1. the aqueous reaction S(O)2(OH)(OOH) + SiH(OH)2(GeH3) → H2SO4 + SiH(OH)2(OGeH3), undissociated molecules at 1 mol/L in pure water, no explicit solvent: ωB97M-V/C-PCM//B3LYP-D4 (remark: checked against only a few measurements) reaction Gibbs energy ΔrG at 25 °C -493.6 kJ/mol
2. formation of PH₃ and Al(OH)₃(H₂O) from H₂O and Al(OH)₂(PH₂)(H₂O) in aqueous solution, pure water as a continuum only, non-dissociated solutes at 1 mol/L: r2SCAN-D4/SMD//B3LYP-D4 (remark: checked against only a few measurements) reaction Gibbs energy ΔrG at 25 °C -92.2 kJ/mol
3. the aqueous reaction HCl + Ge(OH)(OGeH3)3 → GeH3(OH) + GeCl(OH)(OGeH3)2, undissociated molecules at 1 mol/L in pure water, no explicit solvent: r2SCAN-D4/SMD//B3LYP-D4 (remark: checked against only a few measurements) reaction Gibbs energy ΔrG at 25 °C -33.9 kJ/mol
4. formation of SiH(OH)₃ and SiF₃(OH) from H₂O and Si(OH)₃(SiF₃) in aqueous solution, pure water as a continuum only, non-dissociated solutes at 1 mol/L: ωB97M-V/SMD//B3LYP-D4 (remark: checked against only a few measurements) reaction Gibbs energy ΔrG at 25 °C -135.2 kJ/mol, electronic energy change of the reaction -116.9 kJ/mol
5. aqueous reaction HOOCCOOH + Zr(OH)3(OZr(OH)3) → Zr(OH)3(OC(O)(C(O)(OH))) + Zr(OH)4, pure water as a continuum only, non-dissociated solutes at 1 mol/L: r2SCAN-D4/SMD//B3LYP-D4 (remark: checked against only a few measurements) reaction Gibbs energy ΔrG at 25 °C -2.1 kJ/mol
6. formation of SiH₂F(OSiH₃) and H₂SO₄ from SiH₂F(SiH₃) and S(O)₂(OH)(OOH) in aqueous solution, pure water as a continuum only, non-dissociated solutes at 1 mol/L: LC-ωPBE-D3(BJ)/SMD//B3LYP-D4 (remark: checked against only a few measurements) reaction Gibbs energy ΔrG at 25 °C -549.5 kJ/mol
7. aqueous reaction NH2OH + H16Si10 (SMILES [SiH2]1[SiH]2[SiH2][SiH]3[SiH2][SiH]1[SiH2][SiH]([SiH2]2)[SiH2]3) → H17NOSi10 (SMILES NO[SiH]1[SiH]2[SiH2][SiH]3[SiH2][SiH]([SiH2]2)[SiH2][SiH]1[SiH2]3) + H2, pure water as a continuum only, non-dissociated solutes at 1 mol/L: r2SCAN-D4/SMD//B3LYP-D4 (remark: checked against only a few measurements) reaction Gibbs energy ΔrG at 25 °C -42.4 kJ/mol
8. aqueous reaction NH2OH + H16OSi10 (SMILES O[SiH]1[SiH]2[SiH2][SiH]3[SiH2][SiH]([SiH2]2)[SiH2][SiH]1[SiH2]3) → H19NO2Si10 (SMILES NO[SiH](O)[SiH]1[SiH2][SiH]2[SiH2][SiH2][SiH2][SiH]([SiH2]2)[SiH2]1), pure water as a continuum only, non-dissociated solutes at 1 mol/L: PBE0-D3(BJ)/SMD//B3LYP-D4 (remark: checked against only a few measurements) reaction Gibbs energy ΔrG at 25 °C -30.7 kJ/mol